Task: estimate the DFT (r2SCAN) result for the Σ37 (610)[001] symmetric tilt grain boundary in diamond-cubic Si (remark: from thin grains and few k-points, so it can be tenths of an eV off).
Answer: highest occupied level relative to the bulk valence band maximum -0.23 eV and lowest unoccupied level measured from the bulk CBM 0.11 eV

Q: What does rev-vdW-DF2 give for surface-bound AlH2Cl on aluminum-terminated Al3Ta(110)?
A: The shortest bond from adsorbate Al to surface Al is 2.62 Å, the shortest Al-Ta distance (adsorbate Al, surface Ta) is 2.73 Å, the shortest H-Al distance (adsorbate H, surface Al) is 1.76 Å, the adsorbate Al–Cl bond length is 2.15 Å and the adsorbate Al–H bond length is 1.78 Å.

Q: What does r2SCAN on HSE06 geometries give for Nb on Si's site in α-quartz SiO2 (P3221) (charge 0, spin 1/2, about C2 symmetry, nucleus: O with 2 Si at 1.62 Å, 3.49 Å from the atom with the most spin, mean of 2 alike)?
A: The CQ(¹⁷O) is -5.15 MHz and the Voronoi spin population of the atom is 0.005 electrons.

Q: What does HISS give for a peroxide-type STH defect (q = +2) in a-InGaZnO (In/Ga/Zn = 10/1/1) (on atoms within a few Å of an O site at the VBM, initial bond lengths O–Ga 1.89 Å and O–In 2.10, 2.25, 2.38 Å) (remark: a learned potential made the glass; not checked against measurements, and a related check on crystals missed; a single hole may be bound too weakly; one site in one model; includes a lasting rearrangement of the glass)?
A: The correlation energy U including structural relaxation is -0.87 eV.

Q: What does CCSD(T)//ωB97X-D3(BJ) give for the process e⁻ + TaCl(OH) → TaCl⁻ + OH (DEA, gas phase) (remark: not checked against measurements; includes a large, rough spin-orbit shift; a ground state's spin is unsure)?
A: The thermodynamic energy threshold E_thr at 0 K is 4.41 eV.

Task: estimate the PBE0-D3(BJ) result for the gas-phase reaction Ga(tBu)3 + H2O → Ga(tBu)2(OH) + isobutane.
Answer: magnitude of the imaginary frequency at the transition state 1327 cm-1, RTS(O-H) for bond breaking 1.220 Å, RTS(Ga-C) for bond breaking 2.315 Å, C···H separation in the TS structure for the nascent bond 1.453 Å and Ga···O separation in the TS structure for the nascent bond 2.027 Å

Task: estimate the scalar-relativistic r2SCAN result for an isolated pair of neutral Mg and Tc atoms (lowest electronic state found).
Answer: highest occupied molecular orbital energy at a separation of 1.1 Å -4.02 eV, highest occupied molecular orbital energy at a separation of 1.2 Å -3.81 eV, highest occupied molecular orbital energy at a separation of 1.3 Å -3.57 eV, highest occupied molecular orbital energy at a separation of 1.4 Å -3.86 eV, highest occupied molecular orbital energy at a separation of 1.5 Å -4.33 eV and highest occupied molecular orbital energy at a separation of 1.6 Å -4.55 eV

Task: estimate the HSE06 ΔSCF result for an O atom (bonded to 3 Hf at 2.00 to 2.08 Å; 2.4 Å from the defect's centre; 5.1 Å into the amorphous HfO2 from the interface) at an O vacancy (charge 0; 5.5 Å into the amorphous HfO2 from the interface) in a stack of amorphous HfO2 on amorphous SiO2 (remark: atoms' shifts narrowly missed their lab check; one small model of the interface).
Answer: ΔBE(O 1s) vs. the interior mean of defect-free amorphous HfO2 -0.04 eV

Q: What does DFT (LDA) give for the Ruddlesden-Popper form of Sr4Ti3O10 ((001) film at 0% biaxial strain, space group Cmce, the ideal Ruddlesden-Popper cell's axes a ≤ b) (remark: not checked against measurements)?
A: The unit cell parameter a is 3.849 Å, the cell parameter along the b axis is 3.849 Å, the unit cell parameter c is 27.772 Å, the V/f.u. is 205.72 Å³ and the average M–X–M angle between connected octahedra is 175.8 degrees.

Q: What does LAK on r2SCAN geometries give for a Zn atom (bonded to 4 O; 3.85 Å from the defect) at an O vacancy (charge +2; the missing O was bonded to 1 In, 1 Ga and 1 Zn; nearest metals Ga at 2.1 Å, Zn at 2.1 Å, In at 2.5 Å, Ga at 3.0 Å and Zn at 3.4 Å) in non-crystalline InGaZnO4 (remark: such values missed their lab check; a learned potential made the glass)?
A: The ⁶⁷Zn quadrupole coupling C_Q (eQV_zz/h) is 19.6 MHz.

Task: estimate the rev-vdW-DF2 result for O* on Mo(110) with 3.6 pre-adsorbed Br* per nm² (1.12 nm² surface supercell) (remark: this method missed its lab check on clean surfaces).
Answer: energy of formation from H2O(g) and H2(g) -1.75 eV and adsorption energy difference from the bare surface (positive if weaker) 0.07 eV

Task: estimate the DFT (r2SCAN) result for As_{i} in cubic Sc2O3.
Answer: nearest-neighbour As–O distance, charge state +5 1.85 Å, nearest-neighbour As–O distance, charge state +3 1.78 Å and nearest-neighbour As–O distance, charge state +1 2.05 Å

Task: estimate the PBE0-D3(BJ)/SMD//B3LYP-D4 result for the aqueous cleavage of the Ge-Si bond of Ge(SiH3)(OH)2-SiH3 (a cluster model of SiGe) by water (helped by F⁻) (3 further explicit waters, etchant at 1 mol/L, associative path) (remark: this method missed its lab check; ωB97M-V's barriers for Ge and SiGe are far above those from measured etch rates).
Answer: activation free energy at 25 °C (largest rise from the reactants or any earlier minimum) 127.9 kJ/mol and log10 of the per-bond transition state theory rate in s⁻¹ at 25 °C in 1 M etchant -9.6

Q: What does transition-state theory with Eckart tunneling on ωB97M-V//ωB97X-D3(BJ) give for the gas-phase formation of Rh(SiCl3)(CO)2 and SiCl4 from RhCl(CO)2 and Si2Cl6 by silylation (remark: not checked against measurements; overstated, as the saddle lies below the reactants)?
A: The base-10 logarithm of the high-pressure-limit probability of reaction per collision at 100 °C is -5.0, the base-10 logarithm of the high-pressure-limit probability of reaction per collision at 200 °C is -5.3, the base-10 logarithm of the high-pressure-limit probability of reaction per collision at 300 °C is -5.5 and the base-10 logarithm of the high-pressure-limit probability of reaction per collision at 400 °C is -5.6.

Q: What does rev-vdW-DF2 give for an adlayer of atomic Cl on Co/Si-terminated CoSi(100) (1.17 nm² cell)?
A: The work function for an areal density of 6.0 adsorbates per nm² is 5.87 eV, the mean atoms-in-molecules (Bader) net charge per adsorbate at 6.0 per square nanometre is -0.60 e, the work function for an areal density of 6.8 adsorbates per nm² is 6.11 eV and the mean atoms-in-molecules (Bader) net charge per adsorbate at 6.8 per square nanometre is -0.57 e.

Q: What does ωB97M-V//ωB97X-D3(BJ) give for the gas-phase dissociation IrCp(PMe3)⁻ → Ir(PMe3) + Cp⁻ (remark: not checked against measurements)?
A: The 0 K dissociation energy is 2.09 eV.

Task: estimate the r2SCAN+rVV10//rev-vdW-DF2 result for the reaction Al(CH3)2ClF* + TiF3* → Ti(CH3)F3* + Al(CH3)ClF* on Al-terminated γ-TiAl(110) (remark: the same calculation in rev-vdW-DF2 missed its lab check; the energy of spin polarization is rev-vdW-DF2's; the saddle is only one stage's, and another may be higher; the barrier may be too low, as DFT didn't follow the whole path; DFT didn't follow the whole path; the slab's lower magnetic state isn't used).
Answer: ETS − EIS, with the reactants adsorbed separately as the initial state 0.51 eV

Q: What does r2SCAN on r2SCAN+rVV10 geometries give for a vacuum-separated Hf0.5Zr0.5O2 (111) slab containing 5 cation planes and constructed from the non-centrosymmetric orthorhombic structure (space group Pca2_1) (polarization along c, alternating Hf and Zr planes, 1 O per 45 Å² cell on each surface replaced by 2 Cl each) (remark: not checked against measurements; it may have no barrier to the lower form; only metastable)?
A: The vacuum-level shift on going from the negatively to the positively polarised face is -2.21 eV.

Task: estimate the r2SCAN+rVV10//rev-vdW-DF2 result for COH(ads) → OH(ads) + C(ads) on Rh(211) (remark: the same calculation in rev-vdW-DF2 missed its lab check; the slab's lower magnetic state isn't used).
Answer: Ea from the adsorbed reactant 0.90 eV

Q: What does PBE0-D3(BJ)//ωB97X-D3(BJ) give for the gas-phase dissociative ionization e⁻ + GeMe3(SiMe3) → GeMe2(SiMe3) + CH3⁺ + 2 e⁻ (remark: not checked against measurements)?
A: The thermodynamic energy threshold E_thr at 0 K is 13.17 eV.

Task: estimate the RPBE on r2SCAN geometries result for Au on Zr's site at the I2 stacking fault on (0001) in hexagonal Zr (P6_3/mmc) (remark: not checked against measurements).
Answer: E_seg at the site nearest the fault plane, negative for binding -0.080 eV and E_seg at the most stable site near the fault, negative for binding -0.165 eV

Task: estimate the DFT (r2SCAN) result for C on O's site next to Ta on Hf's site in monoclinic HfO2 (P21/c) (charge -1, at a 4-fold site of O, C1 symmetry, local vibrational mode: the only one, mainly a stretch of Ta-C) (remark: its lab check passed, but had no case like this).
Answer: ¹²C→¹³C isotope shift of the harmonic frequency for the defect's C atom -29.8 cm-1

Q: What does r2SCAN+rVV10 give for tetragonal (P42/nmc) HfO2 co-doped with Al on 12.5% and Ge on 6.25% of the cation sites, with compensating vacancies on 3.12% of the O sites (fully relaxed, single Hf26Al4Ge2O62 SQS) (remark: not checked against measurements; the tetragonal cell is distorted, and is tetragonal only on average)?
A: The shortest lattice parameter of the pseudocubic cell is 4.999 Å, the bpc (apc ≤ bpc ≤ cpc) is 5.019 Å and the longest pseudocubic lattice constant is 5.144 Å.

Q: What does LAK on r2SCAN geometries give for an O atom (bonded to 2 In and 2 Ga; 2.78 Å from the defect) at an O vacancy holding one H (charge +1; as H on metal; the missing O was bonded to 3 In and 1 Ga; nearest metals Ga at 1.8 Å, In at 2.3 Å, In at 2.4 Å, Ga at 3.2 Å and In at 3.3 Å) in indium gallium oxide (amorphous, 1 In per 1 Ga) (remark: such values missed their lab check; a learned potential made the glass; the sign means little, as η is near 1)?
A: The C_Q(¹⁷O) is 2.31 MHz.